Simulation summary

Crystal  System  Functional  Binding energy of occupied level 1 (counted from the highest, with levels of like energy grouped) [eV]  Binding energy of occupied level 2 (counted from the highest, with levels of like energy grouped) [eV]  Binding energy of occupied level 3 (counted from the highest, with levels of like energy grouped) [eV]  Binding energy of occupied level 4 (counted from the highest, with levels of like energy grouped) [eV]  Binding energy of occupied level 5 (counted from the highest, with levels of like energy grouped) [eV]  Binding energy of occupied level 6 (counted from the highest, with levels of like energy grouped) [eV]
gaseous SiOF2  name: difluorooxosilicon  G0W0@ωB97X-D3(BJ)//ωB97X-D3(BJ)  12.3  12.6  14.1  17.1  17.6  18.4